Formula & System & Method & Result \\
\hline
Ru(Me-amd)2(CO)2 adsorbed on Ru(0001) precovered with 1.9 Me-amd per nm² & 1.59 nm² cell, Me-amd: N,N'-dimethylacetamidinate & rev-vdW-DF2 & shortest adsorbate-surface Ru-Ru bond length 2.73 Å; shortest N–Ru bond length between adsorbate and surface 2.12 Å; shortest H–Ru bond length between adsorbate and surface 2.00 Å; shortest C–Ru bond length between adsorbate and surface 1.98 Å; maximum C–N bond distance in the adsorbate 1.47 Å; intra-adsorbate C–C bond length 1.51 Å \\
Ru(Me-amd) adsorbed on Al/Ru-terminated RuAl(110) & Me-amd: N,N'-dimethylacetamidinate & rev-vdW-DF2 & shortest adsorbate-surface Ru-Ru bond length 2.35 Å; shortest Ru–Al bond length between adsorbate and surface 2.73 Å; d_Ru–N of the adsorbed species 2.07 Å; maximum C–N bond distance in the adsorbate 1.45 Å; d_Ru–C of the adsorbed species 2.44 Å; intra-adsorbate C–C bond length 1.50 Å \\